Relaxed structures from a DFT study of Al on Si's site next to Al on Si's site in Si3N4 (P63/m)

They can include metastable forms, forms that only their symmetry keeps from distorting, and reference structures, such as a clean host or a free molecule. Many lattices were held, and may come from another functional. Learned potentials proposed many of the starting structures, and made any amorphous part.

A supercell with the defect (2 Al, 96 N and 70 Si atoms, charge -1, net moment 1 μB), relaxed in HSE06:
168
Lattice="0 -13.173 0 11.4082 -6.5865 0 -3.8027 6.5865 11.6245" pbc="T T T"
N 8.638 -15.367 0.723
Si 5.485 -14.636 0.724
Al 2.367 -14.252 0.722
Si 10.029 -14.333 0.723
N 5.257 -12.925 0.725
N 1.396 -11.182 0.723
N 8.959 -11.218 0.724
Si -0.193 -10.5 0.722
Si 7.389 -10.491 0.725
N 0.003 -8.782 0.724
N 7.61 -8.78 0.724
N 4.821 -8.728 0.726
Si 1.589 -8.091 0.726
Si 9.206 -8.115 0.722
Si 6.239 -7.73 0.727
N 1.384 -6.374 0.725
N 9.033 -6.386 0.722
N 5.259 -4.679 0.725
Al 3.576 -3.997 0.724
N 0.96 -2.227 0.723
N 3.894 -2.155 0.725
N 10.408 -17.592 2.175
Si 7.839 -15.862 2.181
N 6.271 -15.116 2.182
N 9.978 -13.388 2.174
Si 5.18 -11.992 2.183
Si 9.797 -11.662 2.177
Si 2.219 -11.624 2.198
N 6.583 -10.975 2.184
N 3.812 -10.943 2.178
Si 4.016 -9.233 2.178
N 10.019 -8.571 2.185
N 2.427 -8.538 2.181
N 6.231 -6.804 2.194
Si 1.357 -5.438 2.2
Si 9.005 -5.439 2.177
Si 6.036 -5.079 2.172
N -0.033 -4.411 2.198
N 7.632 -4.397 2.197
Si 0.203 -2.696 2.169
N 2.398 -13.305 2.27
N 2.73 -4.447 2.267
N 8.632 -15.356 3.635
Si 5.396 -14.685 3.618
Si 10.026 -14.326 3.628
N 5.223 -12.958 3.628
N 8.966 -11.215 3.633
Si -0.21 -10.493 3.631
Si 7.393 -10.494 3.637
N -0.009 -8.781 3.632
N 4.819 -8.747 3.638
Si 1.583 -8.111 3.639
Si 9.199 -8.112 3.633
Si 6.233 -7.742 3.641
N 9.027 -6.385 3.632
N 5.188 -4.613 3.629
Si 3.58 -3.933 3.629
N 1.009 -2.175 3.632
N 3.8 -2.195 3.559
Si 2.405 -1.134 3.629
N 1.385 -11.151 3.65
N 7.608 -8.784 3.651
N 1.366 -6.4 3.653
Si 5.184 -12.017 5.083
Si 2.212 -11.651 5.086
N 3.806 -10.977 5.084
N 6.582 -10.992 5.088
Si 4.012 -9.26 5.085
N 2.426 -8.556 5.091
N -1.417 -6.792 5.078
N 6.199 -6.79 5.091
Si 1.38 -5.433 5.088
Si 8.987 -5.434 5.081
Si -1.593 -5.066 5.08
Si 6.013 -5.064 5.081
N -0.001 -4.391 5.092
N 2.788 -4.415 5.101
N 7.607 -4.393 5.086
Si 0.213 -2.675 5.081
Si 7.814 -2.679 5.081
N -1.377 -1.976 5.088
N 6.226 -1.971 5.073
N 2.391 -0.206 5.101
N -1.018 2.174 5.079
N 8.619 -15.35 6.53
N 5.216 -12.97 6.533
N 1.379 -11.2 6.539
N 8.978 -11.201 6.53
Si -0.209 -10.502 6.53
Si 7.394 -10.497 6.537
N -0.002 -8.782 6.546
N 4.817 -8.759 6.538
N 7.603 -8.781 6.544
Si 1.59 -8.106 6.542
Si 9.197 -8.107 6.536
Si -1.387 -7.742 6.527
Si 6.222 -7.739 6.54
N 1.409 -6.381 6.544
N 9.014 -6.383 6.531
N 5.18 -4.614 6.538
Si 3.593 -3.913 6.54
N 1.016 -2.176 6.54
N 3.801 -2.196 6.516
Si 5.394 -1.522 6.529
Si 2.418 -1.154 6.54
Si 5.184 -12.021 7.987
N 3.804 -10.979 7.982
N 6.585 -10.999 7.986
Si 4.012 -9.264 7.989
N 2.423 -8.557 7.997
N -1.414 -6.793 7.967
N 6.188 -6.79 7.989
Si 1.381 -5.43 7.992
Si -1.592 -5.064 7.984
Si 6.014 -5.064 7.989
N 0.001 -4.391 7.99
N 2.781 -4.406 7.99
N 7.605 -4.391 7.982
Si 0.209 -2.674 7.991
Si 7.818 -2.675 7.989
N -1.375 -1.969 7.987
N 6.227 -1.976 7.978
N 2.4 -0.205 7.989
Si -2.423 1.153 7.986
Si 2.21 1.521 7.994
N -1.015 2.172 7.97
Si 7.393 -10.492 9.436
N 4.83 -8.769 9.434
N 7.596 -8.78 9.443
Si -1.398 -7.721 9.439
Si 6.223 -7.738 9.44
N 1.419 -6.372 9.447
N -2.42 -4.564 9.419
N 5.165 -4.627 9.438
Si 3.59 -3.908 9.439
N 1.017 -2.161 9.439
N 3.806 -2.198 9.419
Si -2.22 -1.524 9.438
Si 5.397 -1.526 9.436
Si 2.43 -1.157 9.437
N -2.436 0.187 9.421
N 5.225 0.201 9.435
N 1.386 1.973 9.446
Si -0.222 2.654 9.442
N -2.794 4.413 9.437
N -0.003 -8.781 9.509
Si 1.594 -8.098 9.454
N -1.406 -6.719 10.798
N -1.073 2.141 10.805
Si 5.202 -12.025 10.891
N 3.829 -10.984 10.873
N 6.604 -11.005 10.893
Si 4.036 -9.276 10.889
N 2.467 -8.529 10.89
N 6.175 -6.801 10.896
Si 1.377 -5.406 10.891
Si 5.995 -5.075 10.894
Si -1.584 -5.037 10.871
N 0.009 -4.357 10.895
N 2.781 -4.388 10.891
N 7.573 -4.411 10.875
Si 7.809 -2.696 10.901
Si 0.213 -2.647 10.898
N -1.376 -1.951 10.895
N 6.216 -1.984 10.884
N 2.429 -0.218 10.883
Si -2.445 1.149 10.874
Si 2.233 1.507 10.902
